Simulation summary

With r2SCAN, we obtain for a two-dimensional (2D) nanosheet of ordered GaTe$_{0.5}$S$_{0.5}$ (remark: doubtful) an ionisation energy of 5.63 eV.